First-principles data

r2SCAN+U+rVV10 gives monoclinic Ni2Bi2O5 in P2, monoclinic a volume of 14 Å3/atom.
DFT (r2SCAN) predicts that EuTa2S6 in P21/c has a volume of 23 Å3/atom.